{"compound": "Si in place of Hf at the 180° domain wall on (010) in polar orthorhombic (Pca21) HfO2", "system": "with the tetragonal pattern kept and the polar layers in register, at -2% biaxial strain across the polar axis, charge 0, defect at (0, 0, 0) of the non-polar parent's cell, one defect per 52 Å² of wall", "method": "LDA on r²SCAN+rVV10 geometries", "remark": "not checked against measurements", "absolute energy difference between the two domains [eV]": 0.002}
{"compound": "(Sr_Hf, V_O) defect pair at the 180° domain wall parallel to (100) in the polar orthorhombic Pca2₁ phase of Hf₀.₅Zr₀.₅O₂", "system": "flipped tetragonal pattern, in-register polar layers, cation layers alternate along c, pair at (0, 0, 0) and (0.25, -0.25, 0.25) of nonpolar parent cell, total charge 0, O site CN 3, DW area 51 Å²/pair", "method": "HSE06 on r²SCAN+rVV10 geometries", "remark": "not checked against measurements", "absolute energy difference between the two domains [eV]": 0.004}
{"compound": "(La_Zr, V_O) defect pair at the 180° domain wall parallel to (100) in the polar orthorhombic Pca2₁ phase of ZrO₂", "system": "reversed-tetragonal wall with registered polar layers, Q = +1, defect parts at (0, 0, 0) and (-0.25, -0.25, 0.25) in the non-polar parent's cell, O on a 3-fold site, one defect per 51 Å² of domain wall", "method": "HSE06 on r²SCAN+rVV10 geometries", "remark": "not checked against measurements; uncorrected for its images' field, which can attract the wall", "absolute energy difference between the two domains [eV]": 0.004}